{"compound": "gas-phase dissociative electron attachment e⁻ + CH2FCH=CH2 → CH2FCCH2⁻ (as loosely held pieces) + H", "system": "parent molecule: 3-fluoropropene", "method": "CCSD(T)//ωB97X-D3(BJ)", "remark": "not checked against measurements", "thermochemical threshold at 0 K [eV]": 2.48}